Calculated properties

[DFT (r2SCAN)] orthorhombic hafnium gallium silicide Hf3GaSi2 in Cmcm: mass density = 10.53 g/cm³, decomposition energy ΔEd (compound minus competing phases) = -2 meV per atom, cohesive energy per atom = 6.00 eV atom⁻¹, electronic density of states at the Fermi level N(EF) = 0.40 per eV per atom
[DFT (r2SCAN)] hexagonal rhenium boride Re3B4 in P63/mmc: formation energy from the elements = -0.34 eV atom⁻¹
[DFT (r2SCAN)] tetragonal lithium thorium germanide Li2ThGe2 in I4/mmm: net magnetic moment μ = 0.00 μB per atom
[DFT (r2SCAN)] monoclinic barium protactinium oxide BaPa2O6 in C2/m: clamped-ion dielectric permittivity ε(∞) = 5.15, lowest zone-center optical phonon frequency = 27 cm⁻¹, frequency of the highest optical mode at the Γ point (LO–TO splitting included) = 670 cm⁻¹